Simulation summary

* wurtzite AlN, zinc–lithium complex (ZnAl–LiAl), charge -1, spin 1, about Cs symmetry, nucleus: N with 2 Al at 1.86 Å, 1 Zn at 1.98 Å and 1 Li at 2.15 Å, 3.49 Å from the atom with the most spin: r2SCAN on HSE06 geometries ¹⁴N NQCC 4.94 MHz, net spin within the atom's Voronoi cell 0.688 electrons
* O interstitial near the amorphous Al2O3/amorphous In3GaZn2O8 interface, 3.6 Å into the amorphous Al2O3 from interface 1, bonded to 1 Al + 1 In + 1 O at charge +1, bonded to 3 Al at charge -2: DFT (r2SCAN) (remark: one site in one model; one charge is only metastable; the glass itself may hold the carrier; its depth differs with its charge; the same calculation in HSE06 missed its lab check) Fermi level above the amorphous In3GaZn2O8 VBM at which charge states +1 and 0 have equal formation energy -0.05 eV
* GaF3(01-12) at its fivefold site, reaction GaH2* + F* + H2(g) → GaH3* + HF(g) at a top Ga atom (originally bonded to 5 F), 2.01 nm² cell: RPBE//r2SCAN+rVV10 (remark: not checked against measurements; a state may be metastable) ΔE of ligand uptake 0.83 eV
* amorphous InGaZnO4 capped with amorphous SiO2 (model no. 2), In atom (bonded to 5 O at 2.05 to 2.21 Å; 5.7 Å from the defect's centre; 3.4 Å into the amorphous InGaZnO4 from the interface) at an O vacancy with added H (charge +3; 0.6 Å into the amorphous InGaZnO4 from the interface) in a stack: HSE06 ΔSCF (remark: atoms' shifts narrowly missed their lab check; one small model of the interface; includes a wider rearrangement of the stack; atoms move off their sites; the passivant doesn't stay bonded at the defect) In 3d core-level shift (CLS) referenced to the same atom in the defect-free cell 0.78 eV
* hydrogen-passivated Ge(111) surface with one H per outermost Ge atom, C atom (in C6H18HfN3; bonded to 3 H and N; one of 6 alike) of the adsorbed product of the step Ge-H* + Hf(NMe2)4 → Ge-Hf(NMe2)3* + HNMe2, surface coverage 0.80 nm⁻²: PBEsol ΔSCF on r2SCAN+rVV10 geometries (remark: not checked against measurements; the product may have lower forms) core-level shift of C 1s, referenced to C bonded to 3 H and N in isolated Hf(NMe2)4, mean of 8 such atoms -0.15 eV
* N on O's site near the interface of amorphous HfO2 on amorphous InGa3Zn2O8, 0.6 Å into the amorphous InGa3Zn2O8 from interface 1, at a site bonded to 1 Ga + 1 Hf + 1 Zn: TASK (remark: one site in one model; a metastable level in HSE06; includes a wider rearrangement of the stack; not converged with the cell's size; the same calculation in HSE06 missed its lab check) Fermi level above the amorphous InGa3Zn2O8 VBM at which charge states +4 and +3 have equal formation energy 1.31 eV
* bare (110) surface of In0.5Ga0.5As, etch step *AsH2 + *AsH → *As + AsH3(g) (AsH3 forming from AsH2 and a neighbouring AsH; once the site has reacted with 3 HBr), periodic slab with a lateral area of 1.46 nm²: RPBE//r2SCAN+rVV10 (remark: not checked against measurements; a higher saddle may lie on the way; the alloy is an ordered stand-in; the initial surface may have a lower form) energy barrier 1.59 eV
* reaction H2* → 2 H* on Ru(10-15) precovered with 1.8 chd per nm², 1.69 nm² cell, chd: 1,3-cyclohexadiene: optB88-vdW//rev-vdW-DF2 (remark: the same calculation in rev-vdW-DF2 missed its lab check on clean surfaces' barriers) reverse barrier referenced to the products adsorbed separately 0.69 eV, ETS − E(gas-phase reactant) -0.46 eV
* hexagonal Ti2AlN in P63/mmc, hexagonal, vacancy-mediated migration of tin, replacing aluminum, with an aluminum-site vacancy as its partner: DFT (r2SCAN) (remark: this method missed its lab check; diffusion in real samples may be far faster) diffusion activation energy at the equilibrium vacancy concentration, bulk Al reference 3.76 eV
* TiSi2O6 glass, reaction Si-O + H2O → Si-OH + H-O of one molecule with one Si-O bond, at a typical Si–O–Si linkage of 155°, breaking bond 1.61 Å, target Si bonded to 4 O, leaving O to 2 Si: PBE0-D3(BJ) on r2SCAN+rVV10 geometries (remark: not checked against measurements; a learned potential made the glass; other bonds change too; the search is unsure in glasses with a metal) relative energy ΔE of the reactant complex (free gas + empty glass = 0) -0.47 eV
* amorphous indium gallium oxide with an atomic In:Ga ratio of 1:5, O atom (neighbours Ga at 1.79 Å (which has 4 O), Ga at 1.93 Å (5 O), In at 2.17 Å (6 O)), sample from quench run 3, no defects, structurally rearranged to lower energy, line broadening of 1 eV, absolute energy scale set by the measured peak of ZnO: LAK with a full core hole on r2SCAN geometries (remark: not checked against measurements; a learned potential made the glass) O K-edge XAS peak cross-section (1st of 3 peaks) 1.22 Mb, oxygen K-edge photoabsorption cross section at peak 2 of 3 0.74 Mb, photoabsorption cross-section σ at the 3rd of 3 O K-edge peaks 0.66 Mb
* product complex of the gas-phase ligand exchange Ir(Me-amd)(CO)2 + Zn(C2H5)2 → Ir(C2H5)(CO)2 + Zn(Me-amd)(C2H5), singlet; Me-amd: N,N'-dimethylacetamidinate: PBE0-D3(BJ)//ωB97X-D3(BJ) (remark: not checked against measurements) relative enthalpy ΔH at 298 K (isolated reactants taken as zero) -121.8 kJ mol⁻¹
* baddeleyite (ZrO2), nitrogen–chlorine complex (NO–ClO), q = +3, S = 1/2, 3-fold and 3-fold coordinated O sites with mean Zr–O distances of 2.09 and 2.09 Å, approximate C1 symmetry: PBEsol on HSE06 geometries spin population summed over all Cl atoms 0.01 electrons, spin population summed over all N atoms 0.69 electrons, spin population summed over all O atoms 0.28 electrons, spin population summed over all Zr atoms 0.03 electrons
* Co(CH2CHCH2)(CO)3(g) + 9/2 O2(g) → Co(s) + 6 CO2(g) + 5/2 H2(g): ωB97M-V with measured sublimation enthalpies (remark: this method missed its lab check) ΔHr at 298 K -21.15 eV
* NbAl3 in I4/mmm, P trapped at a vacancy of Al, the lowest of the inequivalent Al sites, P next to 8 Al and 4 Nb: DFT (r2SCAN) P LVM energy (lowest of 3 modes, fixed host) 28 meV, P vibrational energy ħω (middle of three modes, frozen host lattice) 29 meV, energy of the highest of the three local vibrational modes of P in a frozen host lattice 29 meV
* Si replacing Ti in the TiN(001)/m-HfO2(010)/TiN(001) stack with 7.5 additional O per square nanometre, interface 1, first electrode layer from the oxide, 5 nitrogen and 1 oxygen neighbours, N = 9.4×10¹³ cm⁻²: DFT (PBEsol) (remark: one site in one model; another form of the defect shifts it differently; only its sign was checked against measurements) electron injection barrier shift (positive = EWF increase) -0.05 eV
* amorphous In-Zn oxide (In:Zn = 1:5), Zn atom (bonded to 4 O; 2.69 Å from the defect) at an O vacancy holding two H (charge +2; as one H on metal and a hydroxyl; the missing O was bonded to 2 In and 2 Zn; nearest metals Zn at 1.8 Å, In at 2.4 Å, In at 2.4 Å, Zn at 2.8 Å and Zn at 3.6 Å): HSE06 on r2SCAN geometries (remark: such values missed their lab check; a learned potential made the glass) QCC C_Q for Zn-67 -28.2 MHz
* α-quartz SiO2(10-10) with 7.6 vicinal silanols per nm², band of the bend of OH bonded to Hf and Si (mixed with the Si-O stretch of O bonded to Hf and Si; the higher in wavenumber of 2 such; one mode per cell) at the reacting site after the step O-H* + HfCl4 → O-HfCl3* + HCl, lateral cell size 1.3 nm²: r2SCAN+rVV10 (remark: the product may have lower forms) fraction of the band's vibrational character from the assigned motion 58 %
* third transition state for cleavage of the In–As bond in the InAs cluster model In(OH)2(H2O)-AsH2 by HF2⁻ in aqueous solution, 3 further explicit waters, etchant at 1 mol/L, a path on which the metal first binds the new group; at this point: In-F forms: ωB97M-V/SMD//B3LYP-D4 Wiberg bond index of the forming In–F bond 0.08
* InGaZnO4 in the amorphous phase, H atom (neighbours Zn at 1.68 Å (which has 3 O), In at 1.98 Å (6 O); nearest O at 2.41 and 2.74 Å) at an O vacancy with one H 4.1 Å away (charge 0; as H on metal; the missing O was bonded to 2 In, 1 Ga and 1 Zn; the metals nearest to the vacant site are In at 1.9 Å, In at 2.1 Å, Zn at 2.2 Å, Ga at 3.3 Å and Ga at 3.4 Å): LAK on r2SCAN geometries (remark: not checked against measurements; a learned potential made the glass; it may ionize in a larger cell; this form is never the stable one in HSE06) isotropic ¹H HFCC 12.5 MHz, principal hyperfine parameter Aii of ¹H (smallest in magnitude) 11.9 MHz, principal ¹H hyperfine coupling constant of intermediate magnitude 12.0 MHz, largest-magnitude principal value of the ¹H hyperfine tensor 13.7 MHz
* beta-Ga2O3 in C2/m, Zr on Ga's site next to a vacancy of O, on the Ga site with 6 O neighbours at a mean 2.00 Å and the O site with 3 Ga neighbours at a mean 1.87 Å, net spin 0 μB at charge +1 and 1 μB at charge 0: HISS (remark: the pair isn't bound at some charges; from an extrapolated curve; such values missed their lab check) relaxation energy in charge state 0, from the equilibrium geometry of charge state +1 1.46 eV, Huang–Rhys factor in charge state 0, starting from the geometry of charge state +1 48
* N in-diffusion at C49-TiSi2(021) with Si termination, axes a < c < b, 1.2 N atoms/nm², from its most stable site up to 2.37 Å deep to that 2.37 to 4.73 Å deep: BEEF-vdW on rescaled rev-vdW-DF2 geometries (remark: not checked against measurements; the real surface would probably be partly covered by its own adatoms) overall activation barrier Ea (not ZPE-corrected) 1.54 eV
* interstitial B impurity in the subsurface of Ir(211) (stepped), B in its lowest-energy position at depths up to 2.15 Å, 1.4 atoms nm⁻²: rev-vdW-DF2 (remark: this method missed its lab check on pure metals) ΔE_abs for BH3(g) → B(abs) + 3/2 H2(g) (negative if exothermic) -1.02 eV, energy with respect to surface-adsorbed B 1.12 eV
* wurtzite ZnO with Na on 16.7% of the cation sites and Y on 16.7% of the cation sites, stress-free, one quasi-random Zn32Na8Y8O48 cell, single domain: r2SCAN+rVV10 (remark: this method missed its lab check; uncertain, as one strain is very soft; functionals disagree widely) piezoelectric charge constant d33 24.5 pm/V